Calculated properties

compound, symmetry, case, method, remark, result
(100) La2Ir2Pt2P3 surface, I-4m2, 8.2 Å thick layer, r²SCAN+SOC, -, DOS near EF (about ±0.2 eV) 0.436 states/eV per atom
Ba3Au, -, "(11-20) film, about 14 Å thick", BEEF-vdW, -, DOS near EF (about ±0.2 eV) 1.263 states/eV per atom
Ti2RhSi2, P4/mbm, -, GGA-PBEsol, -, DOS near EF (about ±0.2 eV) 0.567 states/eV per atom; isotropic shear modulus μ (Hill approximation) 118.7 GPa; Young's modulus E in the Hill approximation 292.8 GPa; stiffness matrix element C11 351.6 GPa; stiffness matrix element C12 132.5 GPa; stiffness matrix element C13 109.8 GPa
HfTiMoNi, F-43m, "(110) surface, 4.4 Å film", r²SCAN, -, DOS near EF (about ±0.2 eV) 0.785 states/eV per atom
TaRh3, -, "thin film exposing the (0001) face, about 11 Å thick, with copper in place of the outermost rhodium", GGA-PBEsol, -, DOS near EF (about ±0.2 eV) 0.542 states/eV per atom
(10-11) Cr2Pd2C surface, R-3m, 9.6 Å thick layer, HSE, -, DOS near EF (about ±0.2 eV) 0.353 states/eV per atom; degree of spin polarisation around EF 40.74 %; maximum atom-resolved spin moment 2.986 Bohr magnetons
Ni4Cu, I4/m, -, HSE12s, "doubtful: the cells may be in different spin or electronic states, so their differences needn't come from the stated change", DOS near EF (about ±0.2 eV) 0.254 states/eV per atom; degree of spin polarisation around EF -22.09 %; maximum atom-resolved spin moment 0.984 Bohr magnetons
(100) Co4Ni5 surface, I4/mmm, 3.7 Å thick layer, r²SCAN, -, DOS near EF (about ±0.2 eV) 1.137 states/eV per atom; degree of spin polarisation around EF -73.87 %; maximum atom-resolved spin moment 2.135 Bohr magnetons